Computed values

Si substituting for N in w-AlN (charge 0, spin 1/2, about C1 symmetry, nucleus: Al with 3 N at 1.85 to 1.89 Å and 1 Si at 2.26 Å, 2.26 Å from the atom with the most spin) was studied in PBEsol on HSE06 geometries, where its ²⁷Al C_Q equals 4.66 MHz and its ∫(ρ↑ − ρ↓) dV over the atom's Voronoi cell equals 0.100 electrons.

An Al vacancy in α-Al2O3 (charge 0, spin 3/2, about C3 symmetry, nucleus: Al with 6 O at 1.82 to 1.98 Å, 1.93 Å from the atom with the most spin, mean of 3 alike) was studied in DD-PBE0 on HSE06 geometries (remark: the ground state is unsure), where its ²⁷Al C_Q equals 3.15 MHz and its ∫(ρ↑ − ρ↓) dV over the atom's Voronoi cell equals -0.007 electrons.

Within DD-PBE0 on HSE06 geometries, Al on Si's site in beta-Si3N4 (P63/m) (charge 0, spin 1/2, about Cs symmetry, nucleus: Al with 4 N at 1.81 to 1.91 Å, part of the defect, 1.91 Å from the atom with the most spin) is found to have a ²⁷Al C_Q of 7.95 MHz and a ∫(ρ↑ − ρ↓) dV over the atom's Voronoi cell of -0.002 electrons.

Within r²SCAN on HSE06 geometries, the Al–As complex (Al_Si–As_Si) in alpha-quartz SiO2 (#154) (charge +1, spin 1/2, about C1 symmetry, nucleus: Al with 4 O at 1.68 to 1.81 Å, part of the defect, 1.81 Å from the atom with the most spin) (remark: HSE06, which gave the structure, may spread the hole too far; the sign means little, as η is near 1) is found to have a ²⁷Al C_Q of -10.1 MHz.

The Al–N complex (Al_Si–N_Si) in diamond cubic Si (charge -1, spin 1/2, about Cs symmetry, nucleus: Al with 1 N at 1.95 Å and 3 Si at 2.45 to 2.50 Å, part of the defect, 3.67 Å from the atom with the most spin) was studied in DD-PBE0 on HSE06 geometries, where its ²⁷Al C_Q equals -3.05 MHz and its ∫(ρ↑ − ρ↓) dV over the atom's Voronoi cell equals 0.013 electrons.

Within PBEsol on HSE06 geometries, Al on Zn's site next to N on O's site in InGaZnO4 (P2/m) (Ga and Zn ordered in rows, charge +1, spin 1/2, on the O site with 2 Ga and 2 Zn at a mean 2.03 Å, about Cs symmetry, nucleus: Al with 4 O at 1.79 to 2.22 Å and 1 N at 1.91 Å, part of the defect, 1.91 Å from the atom with the most spin) is found to have a ²⁷Al C_Q of 6.05 MHz and a ∫(ρ↑ − ρ↓) dV over the atom's Voronoi cell of -0.004 electrons.